Simulation summary

Within HSE06 on r2SCAN+rVV10 geometries, wurtzite AlN with Mg on 12.5% of the cation sites and Hf on 12.5% of the cation sites, with the dopants filling whole columns along c (stress-free, Al36Mg6Hf6N48 cell, lowest unconstrained path found for polarization reversal in 48 formula units) (remark: not checked against measurements) is found to have a polarization switching barrier of 71.0 meV per formula unit.
Within r²SCAN, a complex of Ti replacing Hf and B replacing Si in zircon-type HfO4Si (in its lowest form at each charge) (remark: the pair may not be bound; not checked against measurements) is found to have a relaxation volume in charge state -3 with the Fermi level at the valence band maximum of 1.4 Å^3 and a V_rel (q = -3, E_F = CBM) of -10.5 Å^3.